At the ωB97M-V//ωB97X-D3(BJ) level, gaseous CrBr4 (name: chromium tetrabromide) (remark: a ground state's spin is unsure; spin-contaminated) shows a change in cation energy upon geometry optimization from the neutral structure of -0.14 eV.
According to HSE06-D3(BJ)//r2SCAN+rVV10, the etch step *OH + *OH → *O + H2O(g) (H2O forming from OH and a neighbouring OH; once the site has reacted with 2 HF) on pristine α-Al2O3(0001) (simulation cell with a 1.37 nm² cross-section parallel to the surface) (remark: not checked against measurements; other bonds change too; the initial surface may have a lower form) has a ΔE of reaction to fully separated products, at the best site located of 2.20 eV.
According to RPBE, S impurity at the Σ5 (210)[001] symmetric tilt grain boundary in face-centered cubic Ir (0.83 nm² per solute atom) (remark: the same calculation in r2SCAN missed its lab check) has a segregation energy at the preferred site with respect to the substitutional position in bulk Ir (negative = exothermic) of -1.79 eV.
According to r²SCAN, the F_i defect in monoclinic ZrO2 in P2_1/c, no. 14 (N↑ − N↓ equivalent to 1 μB at q = 0 and 0 μB at q = -1, higher-lying local minimum at q = -1) (remark: the host also self-traps holes; such energies were too low in their lab check) has a vertical hole photoionization energy of the defect in charge state 0 of 2.66 eV.
At the r2SCAN+rVV10 level, the removal of one surface atom as TiF4(g) on initially clean rutile TiO2(110) with 3.5 O atoms per nm² each replaced by 2 F atoms (simulation cell with a 1.15 nm² cross-section parallel to the surface) (remark: not checked against measurements; an upper bound; sensitive to the slab's thickness) shows an energy cost of removal at the easiest site found, with any ligands abstracted from the surface of 4.17 eV.
According to rev-vdW-DF2//r2SCAN+rVV10, NH3 adsorbed on α-cristobalite SiO2(101) with 4.9 Si-H per nm² (coverage 0.61 per nm², intact) (remark: not checked against measurements) has an Ead (negative values indicate attraction to the surface) of -0.19 eV.
According to rev-vdW-DF2//r2SCAN+rVV10, the reaction SiHCl* → Si* + HCl(g) (elimination from an adsorbed fragment; the group's Cl leaves with one of its own H atoms) bridging neighbouring atoms of two dimers in one row (Si and Si) on otherwise clean Si(001)-2×1 (2.36 nm² cell) (remark: not checked against measurements; a state with two lone dangling bonds may have a lower, spin-polarized form; the products lie above the transition state; the saddle covers only part of the step) has a forward activation energy of 0.89 eV and an overall energy barrier including desorption (largest rise from any state to a later one) of 2.04 eV.
According to HSE06 ΔSCF, an N atom (bonded to 1 H at 1.01 Å and 3 Ga at 1.96 to 1.97 Å; bonded to the added H; 3.7 Å into the GaN from the interface at the Ga face (0001) of GaN) at interstitial H (charge +1; 4.7 Å into the GaN from the interface at the Ga face (0001) of GaN) in a stack of GaN capped with SiO2 on its polar surfaces (remark: atoms' shifts narrowly missed their lab check; one small model of the interface) has a ΔBE(N 1s) vs. the interior average of defect-free GaN of 1.20 eV.
According to HSE06-D3//r2SCAN+rVV10, HCl on the Ge(100)-(2×1):H surface, one H on every dimer atom (adsorbed as the whole molecule, 0.78 per square nanometre) (remark: not checked against measurements) has an Ead (negative values indicate attraction to the surface) of -0.25 eV.
According to ωB97M-V/SMD//B3LYP-D4, the aqueous WO2(OH)-OWO2OH + H2PO4⁻ reaction (W–O cleavage, WO3 cluster model) (extra explicit waters: 3, etchant: 1 M, path: new group binds to the metal first) (remark: this method missed its lab check; includes the metal's uptake of water; the metal may hold too few waters; forms with a further bridge, which can be much lower, were left out) has a Gibbs free energy of the reactant complex relative to the separated reactants at 25 °C of -26.3 kJ mol⁻¹, a Gibbs energy with respect to the infinitely separated reactants of the intermediate with the bond intact and a new group other than water coordinated to the metal at 25 °C of -70.5 kJ mol⁻¹, a ΔG(isolated reactants → transition state 2) for cleavage of the W–O bond at 25 °C of -28.1 kJ mol⁻¹ and a ΔG of the product complex vs. separated reactants (25 °C) of -33.4 kJ mol⁻¹.
At the HSE06 on r2SCAN+rVV10 geometries level, Mg-substituted Pbca Hf0.5Zr0.5O2 (antipolar orthorhombic), Mg/(all cations) = 3.12%, compensating O vacancy site fraction = 1.56% (-1% biaxial strain relative to the polar phase's (001) plane, lowest-energy orientation for this phase, one Zr16Hf15MgO63 SQS cell) (remark: not checked against measurements) shows a calculated band-gap energy (counting any defect levels) of 5.44 eV.
According to CCSD(T)//ωB97X-D3(BJ), the gas-phase dissociative electron attachment e⁻ + MnH(CO) → Mn(CO)⁻ + H (remark: not checked against measurements; spin-contaminated) has a thermodynamic energy threshold E_thr at 0 K of 1.91 eV.
According to PBE0-D3(BJ), gaseous W(CO)4 has a shortest W–C bond distance between the central atom and a ligand of 1.912 Å, a longest W–C coordination distance at the W center of 2.030 Å, a q(W) of the central atom, IAO of 0.26 e and a q(W) of the central atom from Bader analysis of 1.35 e.
According to r²SCAN, an O atom (bonded to 1 In and 3 Zn; 3.70 Å from the defect) at interstitial H (charge +1; as a hydroxyl; nearest metals Zn at 2.5 Å, Zn at 2.5 Å, Zn at 2.6 Å, Zn at 2.7 Å and Ga at 3.2 Å) in amorphous In-Ga-Zn oxide (In:Ga:Zn = 1:1:4) (remark: not checked against measurements; a learned potential made the glass; without the cell's charged background, about 0.2 eV higher per unit of positive charge; with the core hole its sign may differ) has an initial-state oxygen 1s core-electron binding energy minus its mean value in the film without defects of 0.48 eV and an initial-state O 1s core-level shift (CLS) from the same atom's binding energy in the pristine structure of 0.08 eV.
According to r²SCAN, cleavage along the (110) plane of InP in F-43m, no. 216 (cleavage across an interplanar gap of 2.09 Å, exposing In and P atoms on each side) (remark: on a k-mesh that may miss the band edges) has a calculated band gap of the widely separated, unrelaxed cleaved halves of 0.57 eV.
According to r2SCAN ΔSCF, an O atom (of a hydroxyl; neighbours Zn at 2.16 Å (which has 4 O), In at 2.25 Å (5 O), Zn at 2.26 Å (5 O); H at 0.974 Å; 0.97 Å from the defect) at interstitial H (charge +1; as a hydroxyl; nearest metals Zn at 2.2 Å, Zn at 2.3 Å, In at 2.7 Å, In at 2.8 Å and Zn at 2.9 Å) in amorphous In-Zn oxide (In:Zn = 1:3) (remark: a learned potential made the glass; without the cell's charged background, about 0.2 eV higher per unit of positive charge) has a XPS chemical shift ΔEb of the O 1s level relative to its mean in the defect-free film of 1.52 eV.
At the TASK on r2SCAN+rVV10 geometries level, N-substituted 2H-WSe2 (P63/mmc, 1.56% of Se replaced, N_N = 5.0×10²⁰ cm⁻³) (bulk layered structure, periodically repeated neutral impurities, r2SCAN+rVV10 lattice of the pure host, spin-orbit coupling not included) (remark: not checked against measurements; its carriers are neither clearly free nor bound) shows a dopant-induced shift of the lowest split conduction-band-edge level in the minority spin channel of 0.037 eV, a weight of the conduction band minimum (CBM) state in its lowest split level, minority spin of 74 %, a ΔE on doping, 2nd-lowest split CBM level (minority spin) of 0.147 eV and a spectral weight of the second-lowest-energy component of the split conduction band minimum in the minority-spin channel of 20 %.
According to r²SCAN, an O atom (bonded to 1 In, 1 Ga and 1 Zn at 1.88 to 2.11 Å) in amorphous multicomponent oxide with In, Ga and Zn cations in a mole ratio of 5:1:3 (quenched sample no. 3, free of defects) (remark: such values missed their lab check; a learned potential made the glass) has a ¹⁷O quadrupole coupling constant (C_Q) of 5.64 MHz and an EFG asymmetry parameter η of 0.11.
At the HSE06+rVV10 on r2SCAN+rVV10 geometries level, one K atom on a perfect InSe monolayer without a substrate (remark: not checked against measurements) shows an activation energy for penetration of the sheet from the site where it lands of 2.60 eV.
At the r2SCAN-D4//ωB97X-D3(BJ) level, the gas-phase dissociative ionization e⁻ + StBu → (CH3)2CS + CH3⁺ + 2 e⁻ (parent molecule: tert-butanethiyl radical) (remark: not checked against measurements) shows a thermodynamic energy threshold E_thr at 0 K of 11.36 eV.
At the r2SCAN on r2SCAN+rVV10 geometries level, the reaction Si-N + H2 → Si-H + H-N of one molecule with one Si-N bond in hydrogenated amorphous silicon carbonitride (SiCN:H) with 39% H (modelled as Si36N22C28H54) (at one 1.77 Å bond picked for a low product, with the attacked Si bonded to 1 H, 1 N and 2 C, and the leaving N to 1 H and 2 Si at angles of 114° and 121° to the bond) (remark: the same calculation in r2SCAN+rVV10 missed its lab check on reaction energies; the glass is a bond-switching model) shows a ΔrE relative to the infinitely separated molecule and glass, negative if exoergic of -0.72 eV.
According to LAK on r2SCAN geometries, a Ga atom (bonded to 4 O at 1.83 to 1.91 Å) in amorphous In-Ga oxide (In:Ga = 3:1) (defect-free, quenched sample 1) (remark: such values missed their lab check; a learned potential made the glass) has a nuclear quadrupole coupling constant C_Q of ⁷¹Ga of 13.8 MHz.
According to PBEsol ΔSCF on r2SCAN+rVV10 geometries, a surface Al atom (bonded to 8 Ni and 6 Al, and to N of the adsorbate; 2.0 Å below the adsorbate-free surface's top heavy atom) beside adsorbed atomic N on bare NiAl(110) (coverage 1.08 per nm²) (remark: its lab check passed, but had no case like this; its calibration, in a metal, may not carry over; a bond of the surface opens) has an Al 2p3/2 core-level binding energy relative to EF (calibrated against one experimental peak) of 72.85 eV.
According to r²SCAN, an O atom (bonded to 2 Ga and 2 Zn; to 1 In, 1 Ga and 1 Zn without the defect; 3.38 Å from the defect) at interstitial H (charge -1; as a hydroxyl; nearest metals Zn at 2.4 Å, Zn at 2.4 Å, Zn at 2.5 Å, In at 2.7 Å and Ga at 2.8 Å) in amorphous InGaZnO4 (remark: such values missed their lab check; a learned potential made the glass; metals trap two of the electrons, and in HSE06 such forms are almost never as stable as charge +1; includes a lasting rearrangement of the glass) has a ¹⁷O quadrupole coupling constant (C_Q) of -4.28 MHz and an EFG asymmetry parameter η of 0.43.
According to PBE0-D3(BJ), the gas-phase reaction AsH2(CF3) → AsH2 + CF3 has a bond dissociation enthalpy at 298 K of 253.8 kJ mol⁻¹ and a reaction entropy change at 298 K, 1 bar of 163 J/(mol K).
According to HSE, wurtzite AlN with In on 4.17% of the cation sites (stress-free, one quasi-random Al46In2N48 cell, single domain) (remark: the same calculation in r2SCAN+rVV10 missed its lab check) has a d33 piezoelectric coefficient of 5.2 pm/V, a d31 piezoelectric coefficient of -2.2 pm/V, a d15 piezoelectric coefficient of -2.8 pm/V and an effective thin-film piezoelectric constant d33,f, clamped in plane, along c of 3.95 pm/V.
According to LAK + defect scattering theory, the Ge_Si defect in CoSi in P2_13, no. 198 (remark: not checked against measurements; only the initial slope, as a whole at.% may add far less; may not be converged with the cell's size) has a residual resistivity increase per at.% of defects, dilute limit of 7.03 μΩ cm per at.%.
At the r²SCAN level, SiC in P6_3mc, no. 186 (4H polytype, [10-10] uniaxial compression, all other stress components zero) shows a lowest phonon frequency at 16% compressive strain (small-supercell wavevectors, translational modes excluded, negative if imaginary) of 5.31 THz.
At the ωB97M-V without VV10//ωB97X-D3(BJ) level, gaseous Fe(C4H6)(CO) (name: (butadiene)(carbonyl)iron) (remark: spin-contaminated) shows a dipole moment of 1.84 D.
According to binary-encounter-Bethe (BEB) theory on Hartree-Fock orbitals with an ωB97M-V threshold, gaseous Ru(tBu-dad) (name: (1,4-di-tert-butyl-1,4-diazabutadiene)ruthenium) (remark: not checked against measurements; its ionization threshold is unsure; Hartree-Fock's electronic state may differ from DFT's; a ground state's spin is unsure) has a 50 eV total electron ionisation (EI) cross-section of 33.8 Å², a 70 eV total electron ionisation (EI) cross-section of 35.8 Å², a 100 eV total electron ionisation (EI) cross-section of 34.9 Å², a 200 eV total electron ionisation (EI) cross-section of 27.9 Å², a 500 eV total electron ionisation (EI) cross-section of 16.4 Å² and a 1000 eV total electron ionisation (EI) cross-section of 9.97 Å².
At the r²SCAN level, Ge-doped tetragonal Hf0.25Zr0.75O2 (P42/nmc) with 6.25% of the cation sites substituted (σ = 0, single SQS configuration, Zr23Hf7Ge2O64) (remark: not checked against measurements; the cell is held, and may deform if free) shows a mean electronic dielectric constant of 4.93.
At the PBE0-D3(BJ)/SMD//B3LYP-D4 level, the HF + Si(OH)(OSiH3)2(NHSiH3) reaction yielding SiH3(NH2) + SiF(OH)(OSiH3)2 in water (non-ionized species at 1 mol·L⁻¹ in pure water, solvent not modeled explicitly) (remark: checked against only a few measurements; the continuum hydrates HF too weakly) shows a G(products) − G(reactants) at 25 °C of -62.2 kJ mol⁻¹.